First-principles data

The P_Sb^{×} defect in La4SbP2Se (P2/m) (32-atom cell) was studied in r²SCAN, where its average outward breathing displacement of the defect's nearest neighbours equals -0.120 Å and its greatest distance moved by any host atom equals 0.123 Å.
The Vac_Y^{×} defect in YZr2Zn (P4mm) (32-atom cell) was studied in r²SCAN, where its average outward breathing displacement of the defect's nearest neighbours equals -0.064 Å and its greatest distance moved by any host atom equals 0.360 Å.
The Na_Li^{×} defect in NaLiBa2H6 (P4/mmm) (40-atom cell) was studied in r²SCAN, where its average outward breathing displacement of the defect's nearest neighbours equals 0.123 Å and its greatest distance moved by any host atom equals 0.144 Å.
Within r²SCAN, a neutral O vacancy (site 6 of 8) in Mg3In2SnO8 (Cm) (28-atom cell) is found to have an average outward breathing displacement of the defect's nearest neighbours of -0.019 Å and a greatest distance moved by any host atom of 0.259 Å.
A neutral S-on-Te antisite in Cd4S3Te (Pm) (32-atom cell) was studied in r²SCAN, where its average outward breathing displacement of the defect's nearest neighbours equals -0.224 Å and its greatest distance moved by any host atom equals 0.236 Å.
Within r²SCAN, the Vac_P^{×} defect in Y6GeP2Se3 (P-1) (36-atom cell) is found to have an average outward breathing displacement of the defect's nearest neighbours of 0.083 Å and a greatest distance moved by any host atom of 0.102 Å.
A neutral Ba-on-Si antisite in trigonal BaSi2 (P-3m1) (54-atom cell) was studied in r²SCAN, where its average outward breathing displacement of the defect's nearest neighbours equals 0.211 Å and its greatest distance moved by any host atom equals 0.402 Å.
Within r²SCAN, a neutral Te vacancy in HfZrCTe (P63mc) (32-atom cell) is found to have an average outward breathing displacement of the defect's nearest neighbours of -0.006 Å and a greatest distance moved by any host atom of 0.048 Å.
Within r²SCAN, the Te_Pb^{×} defect in PbCdSn2Te4 (P2/m) (32-atom cell) is found to have an average outward breathing displacement of the defect's nearest neighbours of 0.019 Å and a greatest distance moved by any host atom of 0.093 Å.
Within r²SCAN, the Pd_P^{×} defect (4-fold site) in Ca2Pd7GaP3 (I-4m2) (26-atom cell) is found to have an average outward breathing displacement of the defect's nearest neighbours of 0.197 Å and a greatest distance moved by any host atom of 0.387 Å.
The Vac_Ti^{×} defect in Ti2MoAu (Fm-3m) (32-atom cell) was studied in r²SCAN, where its average outward breathing displacement of the defect's nearest neighbours equals -0.023 Å and its greatest distance moved by any host atom equals 0.039 Å.
Within rVV10, the Vac_S^{×} defect (next to 2 Mn and 1 Pt) in Mn3PtS8 (R-3m) (24-atom cell) is found to have an average outward breathing displacement of the defect's nearest neighbours of 0.133 Å and a greatest distance moved by any host atom of 0.184 Å.
Within HSE06, the Vac_S^{×} defect (site 3 of 3) in K2Sn2S5 (C2/c) (36-atom cell) is found to have an average outward breathing displacement of the defect's nearest neighbours of 0.078 Å and a greatest distance moved by any host atom of 0.665 Å.
Within r²SCAN, the Vac_Tl^{×} defect in Tl2CuNiF6 (P4/mmm) (30-atom cell) (remark: not the ground state) is found to have an average outward breathing displacement of the defect's nearest neighbours of 0.021 Å and a greatest distance moved by any host atom of 0.096 Å.
A neutral P vacancy in LiBaP (P-6m2) (54-atom cell) was studied in r²SCAN, where its average outward breathing displacement of the defect's nearest neighbours equals 0.097 Å and its greatest distance moved by any host atom equals 0.102 Å.
The Vac_Se^{×} defect (site 1 of 3) in Pt3TeS2Se3 (P3m1) (36-atom cell) was studied in r2SCAN+D3(BJ), where its average outward breathing displacement of the defect's nearest neighbours equals 0.129 Å and its greatest distance moved by any host atom equals 0.232 Å.